Computed values

monoclinic Be3PbTeSSe2 [No. 8] by MACE-MPA-0 (machine-learned potential) => lowest optical phonon at the zone centre (negative if imaginary) 65.53 cm⁻¹
SrMgZnGa2 [I-4m2], -0.75% biaxial strain in the (110) plane by r2SCAN+SOC => density of states within about 0.2 eV of the Fermi level 0.384 states/eV per atom, energy relative to the unstrained cell 0.848 meV/atom, mean in-plane stress, positive in tension -0.814 GPa
In<sub>8</sub>SnPb [C2/m], (010) biaxial strain, ε = -0.8% by DFT-PBEsol => density of states within about 0.2 eV of the Fermi level 0.443 states/eV per atom, mean in-plane stress, positive in tension -0.395 GPa
magnesium iron nickel carbide MgFeNi2C [#123], -1% uniaxial strain along [100] by DFT-r2SCAN (remark: doubtful; without LO-TO splitting) => highest zone-center phonon 618 cm-1
NiCu<sub>2</sub>Al [P4/mmm] by EAM (force field) (remark: without LO-TO splitting) => highest zone-center phonon 300 cm-1
YAuSe2 [R-3m], on the lattice of YAuS2 by GW (G0W0@HSE06) => calculated smallest direct gap 3.552 eV
SrZnP [C2/m] by DFT-PBEsol => volume 23 Å³/atom
ZrRh2Ag [P4/mmm] by PET-OMat-S (machine-learned potential) => shear modulus (Hill average) 74.67 GPa, Young's modulus (Hill average) 195.2 GPa, elastic constant C11 229.2 GPa, elastic constant C12 120.2 GPa, elastic constant C13 144.4 GPa, elastic constant C33 248.9 GPa